[r2SCAN+rVV10] an α-In2Se3-type monolayer of In2O3, relaxed from a polar start, fourfold metal below and sixfold above (remark: not checked against measurements; the polar form has no barrier to reversal; another form is lower than the polar one): geometric thickness (between the outermost planes of atomic centers) = 4.83 angstrom, height of the middle anion above the metals' mean = 0.333 angstrom, out-of-plane dipole moment per unit area P_2D (positive upward) = -22.03 pC/m, electrostatic potential jump across the slab, top minus bottom vacuum = -2.488 V
[r2SCAN+rVV10] single-layer CuGaP2Se6 with the CuInP2S6 structure, relaxed from a polar start, dipole up (remark: not checked against measurements; another form is lower than the polar one): geometric thickness (between the outermost planes of atomic centers) = 3.40 angstrom, out-of-plane dipole moment per unit area P_2D (positive upward) = 3.2 pC/m, electrostatic potential jump across the slab, top minus bottom vacuum = 0.361 V
[r2SCAN+rVV10] single-layer α-In2Se3-structured In2Se2Te with atomic planes Se/In/Se/In/Te from the bottom up, polar initial geometry, 4-coordinated metal lower and 6-coordinated metal upper, then relaxed (remark: not checked against measurements; rough, as the gap is nearly or fully closed; another form is lower than the polar one): geometric thickness (between the outermost planes of atomic centers) = 6.87 angstrom, height of the middle anion above the metals' mean = 0.436 angstrom, out-of-plane dipole moment per unit area P_2D (positive upward) = -8.76 pC/m, electrostatic potential jump across the slab, top minus bottom vacuum = -0.989 V